Computed values

| Crystal | Case | Method | Remark | Result |
|---|---|---|---|---|
| adlayer of Al(CH3) on Al-terminated D023-ZrAl3(110) | lateral cell area: 1.47 nm² | r²SCAN+rVV10//rev-vdW-DF2 | not checked against measurements | adsorbate formation energy averaged over the layer, 10.9 nm⁻², with chemical potentials set by Al(s), CH4(g) and H2(g) 0.53 eV |
| atomic-P-covered Al/Cu-terminated η2-CuAl(001) surface (axes b < c < a) | lateral cell area: 1.23 nm² | r²SCAN+rVV10//rev-vdW-DF2 | not checked against measurements; the surface itself rearranges; lies above a mixture of thinner and denser layers in rev-vdW-DF2 | mean energy of formation per adsorbate from PH3(g) and H2(g) at 7.3 per nm² -0.76 eV; mean energy of formation per adsorbate from PH3(g) and H2(g) at 8.1 per nm² -0.65 eV |
| adlayer of C2H5 on the Al termination of NiAl(100) | lateral cell area: 1.0 nm² | rev-vdW-DF2 | not checked against measurements; a forced packing, past saturation | mean energy of formation per adsorbate from CH4(g) and H2(g) at 10.0 per nm² 1.42 eV; mean energy of formation per adsorbate from CH4(g) and H2(g) at 12.1 per nm² 2.33 eV |
| OH* on Al/Cu-terminated θ-CuAl2(101) | lateral cell area: 1.41 nm² | rev-vdW-DF2 | not checked against measurements | mean energy of formation per adsorbate from H2O(g) and H2(g) at 0.7 per nm² -1.19 eV |
| B/Rh(100) adlayer system with atomic B | lateral cell area: 1.16 nm² | rev-vdW-DF2 | the surface itself rearranges; may be far too high, as forms that rebuild the surface were set aside | mean energy of formation per adsorbate from BH3(g) and H2(g) at 23.2 per nm² -1.53 eV |
| an adlayer of MeCp on Ir(100) | 1.86 nm² cell | optB88-vdW//rev-vdW-DF2 | not checked against measurements; a forced packing, past saturation | mean energy of formation per adsorbate from CH4(g) and H2(g) at 3.2 per nm² 4.37 eV |
| adlayer of atomic Ni on Ni/Si-terminated NiSi(010) (axes b < a < c) | lateral cell area: 1.16 nm² | rev-vdW-DF2 | not checked against measurements; the surface itself rearranges; at best metastable in rev-vdW-DF2; lies above a mixture of thinner and denser layers in rev-vdW-DF2; may be far too high, as forms that rebuild the surface were set aside | E_form per adsorbate (mean, 20.8 nm⁻², μ_Ni = bulk Ni) 0.03 eV |